Calculated properties

r2SCAN-D4//ωB97X-D3(BJ) gives the gas-phase dissociative ionization e⁻ + Zn(OH)(iPr-amd) → Zn(OH)⁺ + iPr-amd + 2 e⁻ (iPr-amd: N,N'-diisopropylacetamidinato) (remark: not checked against measurements) a thermodynamic energy threshold E_thr at 0 K of 12.39 eV.
LDA on r2SCAN+rVV10 geometries gives a slab model of the orthorhombic Pca21 Hf₀.₅Zr₀.₅O₂ (011) surface (free-standing, 8 cation layers) (2 Cl in place of one O at a substitution density of 1 per 37 Å² on each surface, polar axis [001], Hf and Zr occupying alternate planes, face polarity assigned from the original cut) (remark: not checked against measurements; the film left that phase as it relaxed, and what it became depends on the search) a slab excess energy over the bulk crystal and isolated HCl and H₂O at 0 K, divided by the combined area of both faces of 0.768 J m-2, an energy with respect to the bulk monoclinic (P21/c) phase and isolated HCl and H₂O molecules at 0 K of 267.8 meV per cation and an electron potential energy in vacuum outside the positive polar surface minus that outside the negative one of -0.07 eV.
r2SCAN+rVV10 with PBEsol's Born charges and ε∞ predicts that TiO₂ in the rutile structure with Ti partially replaced by Al and Ta (1 and 1, respectively, in 8 formula units) (configuration: lowest energy found, film: (110) pseudomorphic on IrO₂, space group: Cm, axes: ideal rutile with a ≤ b, single domain, 0 K, fixed strain) (remark: this method missed its lab check; for one orientation of the dopants; the cell is polar, so this may be a frozen ferroelectric's response; undoped rutile TiO2 comes out much too soft) has a lowest principal static dielectric constant of 79.2, an intermediate principal static dielectric constant of 226 and a static relative permittivity εr (maximum principal value) of 237.
PBEsol ΔSCF on r2SCAN+rVV10 geometries gives an N atom (bonded to 3 H, and to Al of the surface) of intact adsorbed NH3 on a-Al₂O₃ with OH coverage of 7.2 nm⁻² (adsorbed at an areal density of 0.90/nm²) (remark: not checked against measurements; one small patch, and a learned potential made the glass; the surface is metastable, as it has a lower form) a XPS chemical shift of N 1s vs. N bonded to 3 H in NH₃(g) of 1.09 eV.
PBE0-D3(BJ)//ωB97X-D3(BJ) gives the gas-phase dissociative ionization e⁻ + BMe(NH2) → BMe + NH2⁺ + 2 e⁻ (remark: not checked against measurements) a thermodynamic energy threshold E_thr at 0 K of 15.91 eV.
LDA on r2SCAN+rVV10 geometries predicts that an isolated slab with 6 metal-atom layers built from bulk P42/nmc HfO₂ in the (001) orientation (indexed in a 3.6 × 3.6 × 5.2 Å basis, double-sided replacement of oxygen with NH, 1 per side per 25 Å² cell) (remark: not checked against measurements; it may have no barrier to the lower form; sensitive to the arrangement of H; only metastable) has an abs(E_vac(top face) − E_vac(bottom face)) of 0.00 eV.
r2SCAN+rVV10 gives initially bare bixbyite In2O3(111), after adsorbing 13.5 H per nm² (1.78 nm² cell) (remark: a rebuilt layer, which a real surface needn't reach; electrons probably enter the slab's conduction band, so it's sensitive to the cell and method) a broken backbonds per supercell of 18.
r2SCAN molecular dynamics gives the recoil ejection of N from the surface of rearranged form of bare β-Si3N4(0001) (11.79 eV N recoil perpendicular to and away from the surface, site 0.46 Å below the outermost atom, 3 N–Si surface bonds, cell area 1.50 nm², 0 K, one run) a maximum attractive force on the departing N atom of 6.90 eV/Å, a vertical distance risen by N at the point of strongest force of 1.07 Å, a trajectory angle to the surface normal upon detachment of the nitrogen of 56 °, a lateral kinetic energy of the N atom as it clears the surface of 0.77 eV, a kinetic energy of the substrate when N clears the surface of 0.60 eV and a displacement of the most displaced slab atom as the nitrogen atom clears the surface of 0.51 Å.
r2SCAN+rVV10//rev-vdW-DF2 gives AlH3F adsorbed on Ru(0001) (remark: the same calculation in rev-vdW-DF2 missed its lab check) a formation energy with Al(s), HF(g) and H₂(g) as reference states of -5.12 eV.
r2SCAN+rVV10 predicts that a free-standing (001) film of 6 cation layers cut from monoclinic (P21/c) ZrO2 (with 3 H2O taken up on each face per 27 Å² cell) (remark: the same calculation in HSE06 missed its lab check; some molecules are loosely bound and turn easily; sensitive to the arrangement of H; the k-mesh can miss a band edge) has an ionisation energy I from bulk Ev at the face with higher E_vac of 7.09 eV and an ionisation potential from the bulk valence band maximum at the lower-vacuum-level face of 6.13 eV.
harmonic transition-state theory on r2SCAN+rVV10//rev-vdW-DF2 gives the reaction SiCl4* → SiCl3* + Cl* on Si-terminated CoSi2(111) (remark: the same calculation in rev-vdW-DF2 missed its lab check on barriers) a log10 k_fwd (s⁻¹) at 200 °C of 1.2, a log10 k_fwd (s⁻¹) at 300 °C of 3.1, a log10 k_fwd (s⁻¹) at 400 °C of 4.5, a common logarithm of the rate constant of the back reaction in s⁻¹ per site, at 300 °C and unit coverages of -5.6 and a log10 of the reaction probability per gas-surface collision at 300 °C of -9.3.
ωB97X-D3(BJ) predicts that gaseous MoF5(NHtBu)⁻ (doublet, anion of: (tert-butylamido)pentafluoromolybdenum) has a Mo Hirshfeld charge of 0.84 e, a lowest Hirshfeld partial charge on any F atom of -0.38 e, a max. Hirshfeld charge on one F atom of -0.30 e, a Hirshfeld charge on the tert-butylamido ligand of -0.24 e, a Hirshfeld spin population on the Mo atom of 0.83 and a min. Hirshfeld spin on one F atom of 0.00.
HSE06 (relaxed in HSE06) predicts that a single H2O inserted into amorphous In-Ga-Zn oxide (2:1:3 cation ratio) as an intact molecule or an OH pair (at a site beside a void where it rests at charge 0 as two hydroxyls, with O bonded to Zn at 2.08 Å, In at 2.20 Å, In at 2.30 Å, and O bonded to Zn at 2.00 Å, Zn at 2.01 Å, Zn at 2.31 Å) (remark: a learned potential made the glass; not checked against measurements, and a related check on crystals missed; one site in one model; includes a lasting rearrangement of the glass) has a dissociation energy ΔE_diss (intact molecule → two hydroxyls) of -0.47 eV.
rev-vdW-DF2 predicts that solid Ge3NH9 (SMILES [GeH3][N]([GeH3])[GeH3]) (molecular solid in P-1, primitive cell of 2 formula units, assumed to pack like the corresponding silicon compound) (remark: this method missed its lab check on differences between like compounds) has a ΔZPVE (solid → vapor) of -2.6 kJ/mol.
RPBE gives the complex formed by a Ge substitutional and a lattice vacancy (Ge(Au)–V(Au)) in Au (Fm-3m, no. 225) (most stable configuration on the diffusion path) (remark: a rival form or path lies close; the same calculation in PBEsol missed its lab check) a minimum principal component of the elastic dipole tensor (positive = expansive) of -5.2 eV, a P2, elastic dipole tensor eigenvalue with P1 ≤ P2 ≤ P3 (positive for expansion) of -5.1 eV and a largest principal value of the elastic dipole tensor (positive for lattice expansion) of -4.4 eV.
PBE0-D3(BJ)//ωB97X-D3(BJ) predicts that gaseous Mo(vinyl)F5 (name: pentafluoro(vinyl)molybdenum) (remark: not checked against measurements) has a VIE of 11.11 eV, an IP_ad (cation rearranges during geometry optimization) of 8.33 eV, an EA_v of 3.01 eV, an adiabatic electron affinity (EA_a) of 3.59 eV and a vertical detachment energy of the anion of 4.01 eV.
r2SCAN+rVV10 predicts that the reaction Si-C + H2O → Si-OH + H-C of one molecule with one Si-C bond in hydrogenated amorphous silicon carbide (SiC:H) with 42% H (modelled as Si40C44H60) (at one 1.88 Å bond picked as typical, with the attacked Si bonded to 4 C, and the leaving C to 2 H and 2 Si at angles of 107°, 108° and 111° to the bond) (remark: the glass is a bond-switching model) has a ZPE correction to the energy of the unreacted molecule next to the bond (relative to the free gas and bare glass) of 0.05 eV, a change in zero-point energy from the isolated gas molecule and empty glass to the transition state of -0.04 eV and a ZPE(products) − ZPE(free reactant molecule) − ZPE(empty glass) of 0.15 eV.
r2SCAN+rVV10 gives AlN, layered hexagonal, buckling suppressed by constraint, Ga dopant on 66.7% of cation sites (cell and ions relaxed to zero stress, single Ga₃₂Al₁₆N₄₈ SQS cell) (remark: not checked against measurements) an energy relative to the wurtzite-type (B4) structure of 434.1 meV per formula unit.
HSE06 + transition-state theory with a kT/h prefactor predicts that ordinary In–O bond in the vicinity of the interface of amorphous Al₂O₃ on amorphous In₃GaZn₂O₈ (1.7 Å into the amorphous In3GaZn2O8 from interface 1, total charge 0, reaction: In-O + H2 → In-H + H-O) (remark: one path at one site in one model; not checked against measurements) has a log10 of the ZPE-corrected forward rate constant in s⁻¹ at 125 °C of 7.7 and a log10 of the ZPE-corrected forward rate constant in s⁻¹ at 400 °C of 10.0.
a collision-limit estimate on PBE0-D3(BJ) predicts that the gas-phase reaction RhCp(CO)(py) → RhCp(py) + CO (py: pyridine) (remark: not checked against measurements) has an upper bound on log10(k∞/s⁻¹) at 200 °C of 1.0, an upper bound on log10(k∞/s⁻¹) at 300 °C of 3.9 and an upper bound on log10(k∞/s⁻¹) at 400 °C of 5.9.
DFT-HSE06 gives the polar Pca2₁ phase of Hf₀.₅Zr₀.₅O₂ with 6.25 cat.% Ni and compensating vacancies on 3.12% of O sites (stress-free, one Hf₁₅Zr₁₅Ni₂O₆₂ SQS, monodomain, 1 = long axis, 3 = polarization direction with fluorite as the nonpolar reference) (remark: not checked against measurements) an elastic constant C44 of 79 GPa, an elastic constant C55 of 73 GPa and an elastic constant C66 of 102 GPa.
PBE0-D3(BJ) predicts that the gas-phase reaction GaH3(NHMe2) → GaH3 + HNMe2 has a reactant Ga-N distance to the leaving group of 2.127 Å, a total Wiberg-Mayer bond order to the leaving ligand of 0.44, a k_rel (relaxed force constant) of the bond undergoing dissociation of 97 N/m, a q_Bader(leaving ligand) in the reactant of 0.12 e and a vertical bond dissociation energy, electronic energy only of 131 kJ/mol.
transition-state theory on r2SCAN+rVV10 gives the reaction MoCl5 → MoCl4* + Cl* at a full inhibitor layer of ethanol (bound by EtOH + OH* → C2H5O* + H2O; 4.7 per nm²), less one molecule per cell, on amorphous Ta2O5 with 4.7 OH per nm² (1.27 nm² cell, gas at 10 Pa) (remark: not checked against measurements; from a constrained structure, not a true saddle; one patch of a glass that a learned potential made; other bonds change too; the product can fall back, so it assumes a further step that takes 1 s; the slab has a lower form; with estimated vibrations) a log₁₀ of the net reaction rate per surface site (s⁻¹) at 250 °C, side reactions ignored of -11.9, a log₁₀ of the net reaction rate per surface site (s⁻¹) at 400 °C, side reactions ignored of -12.2 and a log₁₀ of the net reaction rate per surface site (s⁻¹) at 550 °C, side reactions ignored of -12.3.
r2SCAN + one-dimensional multiphonon theory with HSE06 coupling predicts that Ga on N's site in wurtzite GaN (P63mc) (net spin 0 μB at charge +4 and 1 μB at charge +3) (remark: one charge is never the lowest (negative U); from an extrapolated curve; other routes probably dominate; such values missed their lab check badly, and real capture can be far faster) has an electron-capture cross section of the +4 charge state at 300 K, direct multiphonon process of 5.8e-20 cm².